DFT results

formula  case  functional  remark  lattice constant a [Å]  lattice constant c [Å]
h-BN-like ZnS with 8.33% Ca substitution on the cation sublattice, layers constrained to be planar  relaxed lattice parameters and positions (zero stress), one Zn44Ca4S48 SQS, no configurational averaging  r2SCAN  not checked against measurements  3.992  5.970